Computed values

crystal, system, functional, remark, "core-level Br 3d5/2 binding energy (from the Fermi level, calibrated to one measured line) [eV]"
pristine copper (111) substrate, "Br atom (in Br3Si; bonded to Si, and to Cu of the surface; one of 2 alike) of reacted SiBr4 (split into Br3Si (on Cu) and Br (on Cu)), adsorption density 1.14 nm⁻²", RPBE ΔSCF on r²SCAN+rVV10 geometries, "its lab check passed, but had no case like this; other products may be lower", 69.08